First-principles data

Within r²SCAN+rVV10, the etch step *Al + *Cl → AlCl(g) (the Al is an adatom, and takes Cl from the terrace) on Al(111) with 0.9 Cl per nm² on its terrace (1.10 nm² cell) (remark: the saddle may be that of another motion) is found to have an interatomic Al-Cl distance in the activated complex (bond made by the reaction) of 3.65 Å and a ν_imag of the transition state (lower bound) of 43 cm-1.
An O atom (bonded to 2 In and 2 Zn; 3.51 Å from the defect) at interstitial H (charge -1; as a hydroxyl; nearest metals Zn at 2.4 Å, Zn at 2.4 Å, In at 2.7 Å, In at 2.7 Å and Ga at 2.7 Å) in amorphous In-Ga-Zn oxide (In:Ga:Zn = 5:1:3) was studied in LAK on r²SCAN geometries (remark: such values missed their lab check; a learned potential made the glass; it may ionize in a larger cell; metals trap two of the electrons, and in HSE06 such forms are almost never as stable as charge +1), where its ¹⁷O quadrupolar coupling constant C_Q equals -2.82 MHz.
Within B2GP-PLYP-D3(BJ)//ωB97X-D3(BJ), gaseous AlF(NH2) (name: amidofluoroaluminium) (remark: not checked against measurements) is found to have a vertical ionisation energy (VIE) of 8.56 eV, an ionization energy (adiabatic) of 7.58 eV, an EA_vert of 1.08 eV, an adiabatic EA of 1.35 eV and a VDE of the anion of 1.64 eV.
CsCl-type CaHg (r²SCAN geometry) was studied in r²SCAN + Boltzmann transport with a constant mean free path (remark: not checked against measurements), where its transverse orbital magnetoresistance Δρ/ρ at Bλ = 100 T nm (averaged over three axes) equals 1.5 %, its transverse orbital magnetoresistance Δρ/ρ at Bλ = 1000 T nm (averaged over three axes) equals 29 %, its orbital magnetoresistance with field parallel to current (average of three axes, B times mean free path = 100 T nm) equals 0.28 % and its orbital magnetoresistance with field parallel to current (average of three axes, B times mean free path = 1000 T nm) equals 4.3 %.